Calculated properties

- monoclinic gallium oxide, point defect Re_{Ga}, charge +1, spin 3/2, on the Ga site with 6 O at a mean 2.00 Å, about Cs symmetry, nucleus: Ga with 6 O at 1.91 to 2.13 Å, 3.11 Å from the atom with the most spin, mean of 2 alike: PBEsol on HSE06 geometries (remark: the isotropic part lacks core polarization) gallium-69 contact hyperfine constant 71.9 MHz, dipolar hyperfine coupling T(⁶⁹Ga) (A∥ = A_iso + 2T) 1.41 MHz
- amorphous In-Ga oxide (In:Ga = 3:1), O atom (neighbours Ga at 1.91 Å (which has 4 O), Ga at 2.03 Å (5 O), In at 2.31 Å (6 O), In at 2.34 Å (5 O); 2.53 Å from the defect) at an O vacancy holding one H (charge +1; as H on metal; the missing O was bonded to 3 In and 1 Ga; nearest metals In at 2.0 Å, In at 2.1 Å, Ga at 2.1 Å, In at 2.7 Å and Ga at 3.7 Å): r²SCAN ΔSCF (remark: not checked against measurements; a learned potential made the glass; without the cell's charged background, about 0.2 eV higher per unit of positive charge) O 1s XPS binding energy shift vs. the mean over O atoms in the defect-free film 0.52 eV
- MoOCl4 adsorbed on Mo(321) precovered with 5.4 Si per nm², 1.11 nm² cell: rev-vdW-DF2 (remark: it may split as it lands) d_Mo–O of the adsorbed species 2.05 angstrom
- gas-phase ion-pair formation e⁻ + Mo(CO)4(py) → Mo(CO)3(py)⁻ + CO⁺ + e⁻, py: pyridine: r²SCAN-D4//ωB97X-D3(BJ) (remark: not checked against measurements) thermodynamic energy threshold E_thr at 0 K 13.95 eV